First-principles data

orthorhombic PbGe2Si5 in Pmm2, orthorhombic
functional: GGA-PBEsol
wavenumber of the lowest-lying optical phonon at the Brillouin zone centre (negative if imaginary): 47.50 cm^-1

Sr3Lu4O9 in R3
functional: GGA-PBEsol
elastic constant C33: 239.2 GPa
elastic constant C44: 42.49 GPa
Γ-point frequency of the computational cell's topmost phonon branch: 662.4 cm^-1
Poisson's ratio from the Hill-averaged bulk and shear moduli: 0.307
longitudinal sound velocity v_l (polycrystalline): 5.123 km/s
v_t (polycrystal): 2.703 km/s